Computed values

- Zn2SnSiSbAs3 in P1: HISS+SOC calculated smallest direct gap 1.298 eV, m_h* (harmonic average over directions) 0.152 m₀
- La2CuPS5 in Ima2: hybrid DFT (HSE06) calculated smallest direct gap 2.777 eV
- Mg3ZnO4 in P4/nmm: DD-RSH-CAM calculated smallest direct gap 6.928 eV
- LiBa4AuC2O10 in I-42m: r2SCAN0 calculated smallest direct gap 5.164 eV
- Pb5S2Se3 in I4/mmm, +1.5% biaxial strain in the (001) plane: AM05 calculated smallest direct gap 0.331 eV
- GaAl4N5 in I-4: hybrid DFT (HSE06) calculated smallest direct gap 4.976 eV
- Cd2HgS2Se in P1: PBEsol0 calculated smallest direct gap 2.124 eV
- CaLaAsS in R3m: DFT (LDA) calculated smallest direct gap 0.887 eV